Computed values

K2ClBr (P4/mmm, #123) / PET-OMAD-S (machine-learned potential) / formation energy: -1.86 eV/atom
Au4NF (I-4m2) / PET-MAD-S 1.6 (machine-learned potential) / formation energy: 0.38 eV/atom
ZrHf3O8 (Cm) / SevenNet-l3i5 (machine-learned potential) / formation energy: -3.46 eV/atom
Hf3Cu4Ge2 (P-62m) / r2SCAN / formation energy: -0.47 eV/atom
BiInO2Te (I4mm) / PBE / formation energy: -0.91 eV/atom
Ba3HfZr2O9 (P4/mmm, #123) / PBEsol / formation energy: -3.40 eV/atom
PbSnO3 (Pca21) / vdW-DF2 (remark: doubtful: it includes the strain energy of another functional's geometry) / formation energy: -1.36 eV/atom
Zr2SSe3 (P-3m1), P-3m1 order with 12% unlike pairs / vdW-DF-cx (remark: doubtful: it includes the strain energy of another functional's geometry) / formation energy: -1.44 eV/atom
Sn2HfGeN4 (Cm, #8) / PET-OMAD-S (machine-learned potential) / formation energy: -0.43 eV/atom
sodium hydroxide (NaOH) (P4/nmm, #129) / PBE / formation energy: -1.31 eV/atom; vs expt.: NaOH (crystalline II): formation enthalpy -101.99 kcal/mol (298 K)
CsLiTeO4 (I-4, #82) / LDA / formation energy: -1.71 eV/atom
AgCd2GaS4 (Pmn21) / PBEsol / formation energy: -0.57 eV/atom
Mg4NSbI2 (I-4m2, #119) / PBEsol / formation energy: -0.51 eV/atom
Ca3MnReSe7 (I4mm, #107) / PET-OMat-S (machine-learned potential) / formation energy: -0.83 eV/atom
PbSnSe2 (R3m, #160) / LDA / formation energy: -0.27 eV/atom
NbWMo2Si8 (I-4m2) / AM05 / formation energy: -0.61 eV/atom